Simulation summary

1. Ga2TiHf2 [P4/mbm]: DFT (PBEsol) volume 17.9 A^3/atom
2. RhRuZrHf [F-43m]: DFT (r2SCAN) volume 17.2 A^3/atom